{"compound": "GeBi2Se4", "space_group": "R-3m", "system": "+1.6% biaxial strain in the (0001) plane", "method": "PBEsol", "unit cell dimension a [Å]": 3.921, "c-axis lattice parameter [Å]": 39.23, "density [g cm⁻³]": 7.692, "mean nearest-neighbour distance [Å]": 2.793, "shortest Se nearest-neighbour distance [Å]": 2.695, "d_max from Se to its first coordination shell [Å]": 2.988}
{"compound": "RbKCu4Cl4I2", "space_group": "Pm", "system": "(100) in-plane biaxial strain of +4.5%", "method": "r²SCAN0", "calculated bandgap [eV]": 4.34}